Formula, Space group, Case, Theory, Remark, Result
Heusler AlAu2Sc (110) surface, -, 4.6 Å film, r2SCAN+D3(BJ), doubtful, electronic density of states near the Fermi level (within about 0.2 eV) 0.483 states/eV per atom
BRh3Tb, Pm-3m, "Vac_Tb^{0}, 35-atom cell", SOGGA, -, electronic density of states near the Fermi level (within about 0.4 eV) 1.763 states/eV per atom; spin polarization near EF -67.30 %; total spin moment per cell 39.59 μ_B; largest atomic spin magnetic moment 5.944 μ_B
As2Ru2Sc, Fmmm, -, GGA-PBEsol, -, atomic volume 16.5 Å3/atom
Br2I2Zr, P-1, "Vac_Zr^{0}, 30-atom cell, from the pure elements", PET-OMat-S (machine-learned potential), doubtful: it includes the strain energy of another functional's geometry, E_f 6.88 eV
O6ScTaZr (100) surface, P4_2nm, 9.6 Å film, GGA-PBEsol, -, valence band maximum below the vacuum level 7.73 eV
BMgRh3, C2, "Zn_Mg, 1 in 6", GGA-PBEsol, -, energy of substitution 0.60 eV
φ-AgIn2, -, "Cd_Ag, 1 in 8", r²SCAN, "doubtful: the k-mesh, or the interpolation on it, may be too coarse", lattice parameter a 6.973 Å; cell parameter along the c axis 5.607 Å
AlPtSc, Pnma, "Sc_Pt^{0}, 24-atom cell", GGA-PBEsol, -, electronic density of states near the Fermi level (within about 0.4 eV) 0.614 states/eV per atom
AgAl2LiS4, I-4, -, r²SCAN, -, atomic volume 20.5 Å3/atom
Ca3MgHg4As4, P1, -, GGA-PBEsol, -, density 7.055 g/cm^3; average distance from each atom to its closest neighbor 2.756 Å; lattice parameter a 5.466 Å; unit cell dimension b 8.056 Å; cell parameter along the c axis 8.060 Å; average distance d_avg from Ca to the 9 nearest atoms 3.156 Å
Co5Fe, R32, "Ni_Fe, 1 in 4", GGA-PBEsol, -, electronic density of states near the Fermi level (within about 0.4 eV) 1.143 states/eV per atom; spin polarization near EF -32.66 %; total spin moment per cell 38.77 μ_B; largest atomic spin magnetic moment 2.403 μ_B
HfNb2Ta2 (10-11) surface, R-3m, 11.7 Å film, r²SCAN, -, average distance from each atom to its closest neighbor 2.695 Å; geometric slab thickness excluding atomic radii 10.62 Å; minimum interatomic distance 2.567 Å